First-principles data

Th at the Σ3 symmetric tilt boundary with (112) boundary plane and [1$\bar{1}$0] tilt axis in fcc Ir (one impurity atom per 0.72 nm²) was studied in PBEsol (remark: only its sign in r2SCAN was checked against measurements), where its Rice-Wang change in work of separation per solute atom, solute left in its as-cleaved position (negative if embrittling) equals -2.15 eV.
aluminum at the coincidence-lattice interface of molybdenum (110) with the tantalum-terminated (0001) face of WC-type TaN (1 solute per 1.05 nm², 15:14 surface unit cell match, twist angle 0.4°, TaN strain 1.4% and -0.7%) was studied in PBEsol (remark: the same calculation in r2SCAN missed its lab check; an idealized interface, with no sites tried inside the TaN), where its Rice-Wang ΔW$_{sep}$ per solute, solute retained on the cleaved TaN surface (< 0 embrittling) equals 0.48 eV.